Computed values

With LDA, we obtain for Fe2IrAl (P4/mmm) (remark: doubtful: it includes the strain energy of another functional's geometry) an energy of formation of -0.19 eV per atom.